Q: What does RPBE give for a single Ru adatom on one pseudomorphic layer of Co grown on Cu(111) (remark: the same calculation in r2SCAN+rVV10 missed its lab check on metal adatoms; the added element's arrangement is assumed)?
A: The adsorption energy from the free atom (negative if bound) is -4.707 eV.

Q: What does r²SCAN+rVV10 give for a single Au adatom on a pseudomorphic Au monolayer on Ru(0001) (remark: this method missed its lab check on metal adatoms; the added element's arrangement is assumed)?
A: The adsorption energy from the free atom (negative if bound) is -2.735 eV.

Q: What does RPBE give for a single Mo adatom on a pseudomorphic W monolayer on Mo(110) (remark: the same calculation in r2SCAN+rVV10 missed its lab check on metal adatoms; the added element's arrangement is assumed)?
A: The adsorption energy from the free atom (negative if bound) is -5.058 eV.

Task: estimate the r²SCAN+rVV10 result for a single copper adatom on W(110) whose surface layer is a quarter Pb (remark: this method missed its lab check on metal adatoms; the added element's arrangement is assumed).
Answer: adsorption energy from the free atom (negative if bound) -3.591 eV